Computed values

Task: estimate the PBEsol on rescaled r2SCAN geometries result for a free-standing 1.71 nm diameter [110] nanowire of AlTi (P4/mmm) (4-atom-cell indexing, 40-atom axial period of stoichiometry Al20Ti20) (remark: not checked against measurements).
Answer: excess energy over the bulk crystal (0 K) 0.500 eV/atom and excess energy per nominal surface area (0 K) 2.15 J/m²